First-principles data

* RhMgCa [Pnma]: r²SCAN energy of formation -0.40 eV per atom
* TiPuKO₆ [P3̄1c]: r2SCAN+U field gradient Vzz (K) -1.76 ×10²¹ V/m², field gradient's asymmetry (K) 0.00, quadrupole coupling size (K) 2.57 MHz, highest NQR line (K) 1.28 MHz, field gradient Vzz (Ti) 0.67 ×10²¹ V/m², field gradient's asymmetry (Ti) 0.00
* RuCrSb₆ [C2/m]: r2SCAN+rVV10 field gradient Vzz (Cr) 2.26 ×10²¹ V/m², field gradient's asymmetry (Cr) 0.26, quadrupole coupling size (Cr) 8.18 MHz, highest NQR line (Cr) 4.14 MHz, field gradient Vzz (Ru) 2.48 ×10²¹ V/m², field gradient's asymmetry (Ru) 0.21
* Na₂LiN₃H₆ [P4₂/m]: r²SCAN elastic constant (C16) -4.7 GPa